α-cristobalite SiO2(101) surface with 4.9 single silanol groups per nm², band of the torsion of OH bonded to Si (one mode per cell) at the reacting site after the step Hf-O-H* + ZnEt2 → Hf-O-ZnEt* + C2H6 (earlier: HfCl4 binds at O-H and loses Cl as HCl, then H2O replaces the grafted group's Cl with OH, releasing HCl (three times)), lateral cell size 1.6 nm²
functional: r2SCAN+rVV10
remark: such values missed their lab check in r2SCAN+rVV10; the product may have lower forms
harmonic vibrational wavenumber ν̃: 947 cm⁻¹